Computed values

BBr₃(ads) on Mo(110) by r2SCAN+rVV10//rev-vdW-DF2 (remark: the same calculation in rev-vdW-DF2 missed its lab check on binding energies; some starts fell apart, so it may be short-lived) => free energy of adsorption with harmonic vibrational contributions at 200 °C and 10 Pa 0.31 eV, free energy of adsorption with harmonic vibrational contributions at 300 °C and 10 Pa 0.56 eV, free energy of adsorption with harmonic vibrational contributions at 400 °C and 10 Pa 0.81 eV
isolated Mn⁰–Hg⁰ atom pair, lowest electronic state found, spin-unrestricted by scalar-relativistic r2SCAN => net unpaired electron count at an internuclear distance of 0.7 Å 3, net unpaired electron count at an internuclear distance of 0.8 Å 3, net unpaired electron count at an internuclear distance of 0.9 Å 3, net unpaired electron count at an internuclear distance of 1 Å 3, net unpaired electron count at an internuclear distance of 1.1 Å 3, net unpaired electron count at an internuclear distance of 1.2 Å 3
isolated Cd⁰–Ir⁰ atom pair, lowest electronic state found by scalar-relativistic r2SCAN => HOMO energy at 0.9 Å -6.02 eV, HOMO energy at 1 Å -5.87 eV, HOMO energy at 1.1 Å -5.45 eV, HOMO energy at 1.2 Å -5.18 eV, HOMO energy at 1.3 Å -4.93 eV, HOMO energy at 1.4 Å -4.85 eV
gaseous In(NCO)2, name: bis(isocyanato)indium by ωB97M-V without VV10//ωB97X-D3(BJ) => μ 2.51 D
gas-phase protolysis RhCp(CO)2 + HCOOH → Rh(HCOO)(CO)2 + CpH by transition-state theory with Eckart tunneling on ωB97M-V//ωB97X-D3(BJ) (remark: this method missed its lab check on rates; part of the path wasn't followed, so the barrier may be higher) => log10 rate constant (cm3 molecule-1 s-1, 100 °C, high-P limit) -28.3, log10 rate constant (cm3 molecule-1 s-1, 200 °C, high-P limit) -25.6, log10 rate constant (cm3 molecule-1 s-1, 300 °C, high-P limit) -23.8, log10 rate constant (cm3 molecule-1 s-1, 400 °C, high-P limit) -22.5
monoclinic hafnium(IV) oxide in P2₁/c, No. 14, H interstitial defect next to a Sc dopant on a Hf site, net spin 1 μB at charge -1 and 0 μB at charge -2 by HISS (remark: one charge is never the lowest (negative U); the pair isn't bound at some charges; this method missed its lab check) => E(-1/-2) - E_VBM 3.61 eV, E_CBM - E(-1/-2) 2.97 eV
the reaction cyclo[CH2CHCHCHCHCH]* → C6H6* + H* on W(110) by optB88-vdW//rev-vdW-DF2 (remark: the same calculation in rev-vdW-DF2 missed its lab check) => forward activation barrier from the adsorbed reactant 0.10 eV
InGaZnO₄ (amorphous), Ga atom (bonded to 5 O; 3.35 Å from the defect) at an O vacancy holding one H (charge +1; as H on metal; the missing O was bonded to 1 In, 1 Ga and 1 Zn; nearest metals Zn at 2.0 Å, Ga at 2.0 Å, In at 2.5 Å, Ga at 2.7 Å and Ga at 3.1 Å) by HSE06 on r2SCAN geometries (remark: such values missed their lab check; a learned potential made the glass; the sign means little, as η is near 1) => C_Q(⁷¹Ga) -10.3 MHz
unsupported (001) slab of rutile TiO₂ (space group P42/mnm) containing 10 cation layers, 2×2 cell, with 2 H2O taken up on each face per 84 Å² cell by one-shot HSE06 on r2SCAN+rVV10 orbitals and geometries (remark: the same calculation in r2SCAN+rVV10 missed its lab check) => surface energy σ (mean of both faces, relative to the crystal and free H2O at 0 K) 0.81 J/m², adsorption energy per H₂O relative to the bare film (negative if favorable) -1.330 eV
Tc–Tc pair (neutral atoms, isolated), lowest electronic state found, head-on collision, by centre-of-mass energy by scalar-relativistic CCSD(T) (remark: not checked against measurements; less sure, as one determinant describes the pair poorly) => internuclear separation at closest approach for E = 3 eV 1.581 Å, internuclear separation at closest approach for E = 10 eV 1.476 Å
single Ti atom on free-standing monolayer 1H-MoS₂ with a V_MoS6 vacancy complex (one Mo and its six S neighbours missing), where it lands by r2SCAN+rVV10 => QB(Ti) 1.39 e, Hirshfeld-partitioned spin magnetization on Ti 0.23 Bohr magnetons, net magnetic moment (spin) 2 Bohr magnetons, minimum Ti–S separation 2.41 Å, minimum Ti–Mo separation 2.89 Å
a-Si₃N₄ with 4.3 NH₂/nm² and 4.3 NH/nm², etch step (*N)3Si(NH2) + HF(g) → (*N)2SiF(NH2) + *NH (HF breaking the Si-N back bond), at the Si that starts bonded to N at 1.72, N at 1.75, N at 1.77 and N at 1.77 Å, whose 1.77 Å bond breaks, 1.16 nm² cell by HSE06-D3(BJ)//r2SCAN+rVV10 with a ωB97M-V cluster correction (remark: r2SCAN+rVV10 missed its lab check on barriers; a higher saddle may lie on the way; its edge-sharing tetrahedra may be unusually reactive; one patch of a glass that a learned potential made; one site of one small amorphous model; the saddle covers only a later part of the step; the surface is metastable, as it has a lower form) => E(TS) − E(adsorbed reactants) 1.87 eV, saddle-point energy relative to the separated-reactant asymptote 1.00 eV
bare RuAl(110), surface Ru atom (bonded to 6 Al and 4 Ru, and to C of the adsorbate; 0.1 Å above the adsorbate-free surface's top heavy atom) beside intact adsorbed CF3, coverage 1.00 per nm² by r2SCAN ΔSCF on r2SCAN+rVV10 geometries (remark: its lab check passed, but had no case like this; at best metastable, as a reacted form is lower) => Ru 3d5/2 binding energy shift relative to the substrate peak 0.35 eV, initial-state component of the Ru 3d5/2 binding energy shift with respect to the substrate line 0.36 eV, relaxation contribution to the Ru 3d5/2 chemical shift with respect to the substrate peak -0.01 eV
O-site F dopant in amorphous InGaZnO (In/Ga/Zn = 1/1/2), at an O site originally bonded to Ga at 1.84 Å, Ga at 1.88 Å, Zn at 1.97 Å, Fermi level at the conduction band minimum, against ½F2 and ½O2 by HSE06 (relaxed in HSE06) (remark: a learned potential made the glass; not checked against measurements; one site in one model; includes a lasting rearrangement of the glass) => charged-state formation energy (q = +1) -0.62 eV
Zr adatom on (110)-oriented L12 Zr₃Al with a mixed Al/Zr outermost layer, ideal cut, lowest-energy termination by PBEsol (remark: not checked against measurements; its lowest form is Zr on Al's site plus Al adatom; this ideal face wouldn't be stable in equilibrium) => ΔEf^eff vs. stoichiometric bulk at 300 °C 0.26 eV
cubic ordered In₀.₇₅Al₀.₂₅As in P4̄3m, No. 215, Hf dopant on an In site, an ordered alloy by r2SCAN+rVV10 with HSE06 band edges (remark: this method missed its lab check) => maximum stable charge state 1 e, minimum stable charge q_min 0.00 e